DFT results

- CoPtNiSi3 [#160]: RPA@r2SCAN E_form -0.23 eV/atom
- Ag2CuRu [I-4m2]: rSCAN (remark: doubtful: it includes the strain energy of another functional's geometry) E_form 0.49 eV/atom
- MgGa2 [#189]: r2SCAN+SOC E_form 0.01 eV/atom; vs measured: MgGa2 (phase not stated): formation enthalpy = -27.72 kJ/mol (derived from measured fusion and liquid mixing enthalpies, fusion and mixing calorimetry)
- ZnCuIr4Sn4 [#12]: r2SCAN+SOC (remark: doubtful: it includes the strain energy of another functional's geometry) E_form -0.14 eV/atom
- CsNaCl2 [#129]: MACE-MPA-0+D3(BJ) (machine-learned potential) E_form -2.08 eV/atom
- Al4Se3S [#8]: PET-OMAD-S+D3(BJ) (machine-learned potential) E_form -0.67 eV/atom
- Ga6PAs2Sb3 [#156]: r2SCAN+D4 E_form -0.29 eV/atom
- PbGeSi6 [#8]: r2SCAN+SOC E_form 0.16 eV/atom
- Nb3S3SeTe2 [#8]: rVV10 E_form -0.84 eV/atom
- NaFeSe2 [#119]: DFT-LDA (remark: not the ground state; doubtful) E_form -0.46 eV/atom
- MnPt4 [#87]: r²SCAN (remark: not the ground state) E_form -0.34 eV/atom
- K2NaLiTe2 [#115]: PET-OMat-S (machine-learned potential) E_form -1.03 eV/atom
- Hf7TiN4 [#44]: GGA-PBEsol E_form -1.34 eV/atom
- InGa3AsSb3 [#160]: PET-OMAD-S (machine-learned potential) E_form -0.11 eV/atom
- A15 Mo3Sn [Pm-3n]: GGA-PBEsol E_form 0.01 eV/atom
- In2Al2N3P [#156]: GGA-PBEsol E_form -0.45 eV/atom
- PdNi2AgSn2 [#65]: MACE-MPA-0 (machine-learned potential) E_form -0.14 eV/atom
- AlSBr [Pmn21]: DFT-LDA E_form -1.28 eV/atom
- Ga3AlSbAs3 [#38]: MACE-MPA-0 (machine-learned potential) E_form -0.30 eV/atom
- Co4Hf3Ga [#229]: HSE E_form -0.44 eV/atom
- Cd2GeTe4 [#82]: HSE E_form -0.36 eV/atom
- GaPOSe3 [P1]: r²SCAN E_form -0.76 eV/atom
- MnPtBr6 [R-3]: GGA-PBEsol E_form -0.55 eV/atom
- Y3GaN [#221]: GGA-PBEsol E_form -1.08 eV/atom